Computed values

formula & space group & case & method & remark & surface energy σ [J/m²] \\
\hline
tetragonal In5Ti2(100) surface & P4/mbm & film 9.9 angstroms in thickness & DFT (PBEsol) & - & 1.28 \\
hexagonal Ga3RuSr2(10-10) surface & P63/mmc & film 9.9 angstroms in thickness & r2SCAN+rVV10 & - & 0.87 \\
half-Heusler MnNiSb(110) surface & F-43m & film 4.1 angstroms in thickness & DFT (PBEsol) & - & 1.41 \\
tetragonal AlIn2Zr3(110) surface & P4/mmm & film 6.5 angstroms in thickness & BEEF-vdW & doubtful: it includes the strain energy of another functional's geometry & 1.40 \\
tetragonal CuPtMg4(100) surface & I422 & film 6.4 angstroms in thickness & optB88-vdW & doubtful: it includes the strain energy of another functional's geometry & 1.12 \\
Fe2CoNi3 & P-3m1 & (10-10) surface, 4.3 Å film & r2SCAN meta-GGA & doubtful: it includes the strain energy of another functional's geometry & 2.40 \\
cubic CuMoTi2(110) surface & Fm-3m & film 8.7 angstroms in thickness & HSEsol & doubtful: it includes the strain energy of another functional's geometry & 2.40 \\
orthorhombic GaZnSr(100) surface & Imm2 & film 9.2 angstroms in thickness & PET-OMat-S (machine-learned potential) & - & 0.68 \\
tetragonal Ti2As(001) surface & I4/mmm & film 14.1 angstroms in thickness & DFT (PBEsol) & - & 1.80 \\
cubic Al2CoFe(110) surface & Fm-3m & film 6.0 angstroms in thickness & EAM (force field) & - & 1.34 \\
ZrMoGe & Pnma & (010) surface, 7.1 Å film & r2SCAN meta-GGA & - & 2.33 \\
tetragonal Sn2Pd2Ba(100) surface & P4/nmm & film 9.5 angstroms in thickness & DFT (PBEsol) & - & 0.84 \\
perovskite strontium hafnium sulfide(100) surface & - & film 3.5 angstroms in thickness & HSE06 hybrid DFT & - & 0.92 \\
orthorhombic CdSr2Sb2(110) surface & Cmc21 & film 9.1 angstroms in thickness & HSE06 hybrid DFT & - & 0.73 \\
monoclinic Nb3Ti2N5(100) surface & C2/m & film 10.2 angstroms in thickness & PET-MAD-S 1.6 (machine-learned potential) & - & 1.51 \\
SrRuFeGe2 & I-4m2 & (100) surface, 6.1 Å film & DFT (PBEsol) & - & 1.50 \\
tetragonal Co2SrN2(100) surface & I4/mcm & film 9.0 angstroms in thickness & HSE06 hybrid DFT & doubtful: it includes the strain energy of another functional's geometry & 1.80 \\
orthorhombic BeCsF3(001) surface & P212121 & film 19.4 angstroms in thickness & SevenNet-0 (machine-learned potential) & - & 0.13 \\
MoPd8 & I4/mmm & (110) surface, 5.8 Å film & PET-OMAD-S (machine-learned potential) & - & 1.65 \\
orthorhombic AlInAsSb(100) surface & Pmn21 & film 15.1 angstroms in thickness & r2SCAN meta-GGA & - & 0.54 \\
cubic dysprosium dihydride(110) surface & - & film 3.7 angstroms in thickness & DFT (PBEsol) & - & 1.06 \\
ScInN2 & P3m1 & (11-20) surface, 3.6 Å film & DFT (PBEsol) & - & 1.42 \\
monoclinic Zn2Zr4S(100) surface & C2/m & film 4.4 angstroms in thickness & DFT (PBEsol) & - & 1.88 \\
tetragonal Rh5Ir3(110) surface & P4/mmm & film 3.8 angstroms in thickness & r2SCAN meta-GGA & - & 2.86 \\